First-principles data

Task: estimate the r²SCAN result for trigonal Cu2 Si1 Sn1 Y2 (P3m1).
Answer: formation energy -0.7 eV per atom

Task: estimate the r²SCAN+rVV10 result for orthorhombic Cu1 K1 Se3 Zr1 (Cmcm).
Answer: formation energy -1.3 eV per atom

Q: What does r²SCAN give for K2ThC6Sb2 (P-3m1)?
A: The formation energy is -0.3 eV per atom.

Q: What does rev-vdW-DF2 give for rhombohedral Sb2 Sn3 (R-3m)?
A: The formation energy is 0.0 eV per atom.